BaS$_{3}$(001) (P$\bar{4}$2$_{1}$m) contacted by TaN(100) (Fm$\bar{3}$m)
functional: r2SCAN+rVV10 with HSE06 band edges
remark: this method failed a lab check: a barrier's change between two metals on one substrate
n-type SBH: 1.11 eV
p-type SBH: 1.34 eV

interface between largely disordered BeIr and amorphous ZrO$_{2}$, interfacial oxygen 4.5 nm⁻²
functional: DFT (r2SCAN)
remark: a learned potential made the glass
work function of the separated electrode: 5.059 eV